Calculated properties

IrMnNbRu(110) slab (F-43m), film thickness 4.4 Å
functional: TM
magnetic moment per atom: 0.9 μB/atom

Co₂RbSe₂ (I4/mmm)
functional: DFT (PBEsol)
magnetic moment per atom: 0.4 μB/atom

B₂ErFe₂(100) slab (I4/mmm), film thickness 7.1 Å
functional: DFT (PBEsol)
magnetic moment per atom: 1.1 μB/atom

CrISe (Pmmn)
functional: HSEsol
magnetic moment per atom: 1.0 μB/atom

Mn2AlSi (P4/mmm), (110) surface, 6.1 Å film
functional: HISS
magnetic moment per atom: 1.8 μB/atom

Co₄TaZr (F-43m)
functional: PBEsol+SOC
magnetic moment per atom: 0.2 μB/atom

Fe4Pd4Ni5, (100) film, about 9 Å thick (on the ordered crystal's own axes), with Mn for the outermost Fe
functional: hybrid DFT (HSE06)
magnetic moment per atom: 1.5 μB/atom

Fe₅Rh, thin film exposing the (100) face, slab thickness of about 13 Å
functional: hybrid DFT (HSE06)
magnetic moment per atom: 2.6 μB/atom

CoIn₄NiSc₆ (I4/mmm)
functional: optB88-vdW
remark: doubtful: a missing or small moment may come from starting with too little spin, or none
magnetic moment per atom: 0.0 μB/atom

Al₃Mn₄, thin film exposing the (001) face, parent-cubic {100} orientation, thickness of about 10 Å, with replacement of the outermost aluminum by gallium
functional: DFT (PBEsol)
magnetic moment per atom: 0.3 μB/atom

O₄TiV(110) slab (I4₁md), film thickness 11.4 Å
functional: DFT (PBEsol)
magnetic moment per atom: 0.2 μB/atom

Al₂Co₅Cu₃ (Pm)
functional: DFT (LDA)
magnetic moment per atom: 0.6 μB/atom

FePt4Pd, (101) film, about 11 Å thick, with Ni for the outermost Pt
functional: hybrid DFT (HSE06)
magnetic moment per atom: 1.0 μB/atom

Cs₂Se₃TeTi₂ (P1)
functional: hybrid DFT (HSE06)
magnetic moment per atom: 0.2 μB/atom

AlCu₄Sc₅, thin film exposing the (101) face, parent-cubic {510} orientation, thickness of about 13 Å, with replacement of the outermost copper by gold
functional: GAM
magnetic moment per atom: 0.0 μB/atom

IrRhCoNi (R3m)
functional: hybrid DFT (HSE06)
magnetic moment per atom: 1.1 μB/atom

Ge₃IrMn₂Sc₃ (Amm2)
functional: TPSS
magnetic moment per atom: 0.7 μB/atom

MnSi₂VY (I-4m2)
functional: DFT (PBEsol)
remark: doubtful
magnetic moment per atom: 0.2 μB/atom

As₄Ca₂Mn₃Ni (P-4m2)
functional: DFT (PBEsol)
magnetic moment per atom: 1.0 μB/atom

KIrF₆ (potassium hexafluoroiridate(V)) (R-3m)
functional: r2SCAN+rVV10
magnetic moment per atom: 0.2 μB/atom

CeSI (cerium iodosulfide) (Pbca)
functional: optPBE-vdW
magnetic moment per atom: 0.3 μB/atom

Ir₂Si₂U(100) slab (P4/nmm), film thickness 8.1 Å
functional: PBEsol+SOC
remark: not the ground state
magnetic moment per atom: 0.2 μB/atom

ClMoO₅PRb (P4/nmm)
functional: DFT (r2SCAN)
magnetic moment per atom: 0.1 μB/atom

CoFe₃Ni₆Pt₂ (Pm)
functional: DFT (r2SCAN)
magnetic moment per atom: 1.3 μB/atom